Simulation summary

Task: estimate the HSE06 + SOC result for electron carriers in ordered Sr₀.₅Ca₀.₅TiO₃ [No. 26].
Answer: thermoelectric power at 600 K and a carrier density of 1e+18 cm⁻³ -713 μV K⁻¹, thermoelectric power at 600 K and a carrier density of 1e+19 cm⁻³ -516 μV K⁻¹, thermoelectric power at 600 K and a carrier density of 1e+20 cm⁻³ -325 μV K⁻¹ and thermoelectric power at 600 K and a carrier density of 1e+21 cm⁻³ -157 μV K⁻¹

Task: estimate the HSE06 + SOC result for electron carriers in AgAuGa₂Te₄ [No. 82].
Answer: thermoelectric power at 600 K and a carrier density of 1e+18 cm⁻³ -242 μV K⁻¹ and thermoelectric power at 600 K and a carrier density of 1e+19 cm⁻³ -97 μV K⁻¹